| formula | symmetry | functional | result |
|---|---|---|---|
| LaCo4Ga8 | I4/mmm | DFT-r2SCAN | field gradient Vzz (La) 8.21 ×10²¹ V/m²; field gradient's asymmetry (La) 0.00; quadrupole coupling size (La) 40.9 MHz; highest NQR line (La) 8.77 MHz; field gradient Vzz (Co) 1.45 ×10²¹ V/m²; field gradient's asymmetry (Co) 0.41 |
| RaCo2N2 | I4/mcm | DFT-r2SCAN | plasma frequency 1.91 eV; rms Fermi velocity 3.32 ×10⁵ m/s; resistivity times mean free path 50.2 ×10⁻¹⁶ Ω m²; lowest plasma frequency 0.71 eV; highest plasma frequency 2.28 eV; resistivity times mean free path along best axis 37.2 ×10⁻¹⁶ Ω m² |
| V5Ru6Si | P2/m | DFT-r2SCAN | largest spin moment within a sphere 0.70 μB |
| Ba2Zn2AsPO | Cm, no. 8 | DFT-r2SCAN | nearest neighbours (Zn–O) 2.07 Å; nearest neighbours (Zn–P) 2.41 Å; nearest neighbours (Zn–As) 2.47 Å; nearest neighbours (Ba–O) 2.77 Å |
| NaAmBO3 | C2/m, no. 12 | DFT-r2SCAN | field gradient Vzz (B) 2.55 ×10²¹ V/m²; field gradient's asymmetry (B) 0.01; quadrupole coupling size (B) 2.50 MHz; highest NQR line (B) 1.25 MHz |
| CoPt2Zn | I4/mmm, no. 139 | DFT-r2SCAN | site moments (Co) 2.13 μB; site moments (Pt) 0.18 μB |
| Ba2Sn7 | R-3m, no. 166 | DFT-r2SCAN | volume 32.0 Å³ per atom |
| Ba2CuF7 | C2/c, no. 15 | DFT-r2SCAN | distance to the next valence band 0.00 eV |